Calculated properties

formula & theory & remark & substitution energy (P taken from gaseous PH3 minus 3/2 H2, Pd returned to solid Pd) [eV] & segregation energy (from the like site 3.9 Å deep, negative if this site is favored) [eV] \\
\hline
P in place of one Pd atom in the top plane of the Pd(100) surface & RPBE on rescaled rev-vdW-DF2 geometries & the same calculation in rev-vdW-DF2 missed its lab check on pure metals & -1.60 & -0.81 \\